DFT results

According to PET-OMat-S (machine-learned potential), CoPt4Ni4 (I4/mmm) has a V/N of 13.2 Å³ per atom.
According to hybrid DFT (HSE06), Al(Mo)^× (site 1 of 2) in Mo5RuAl2 (P-4m2) (supercell size: 32 atoms) has a D(E) averaged from about 0.4 eV below to about 0.4 eV above E_F of 0.399 states/eV per atom.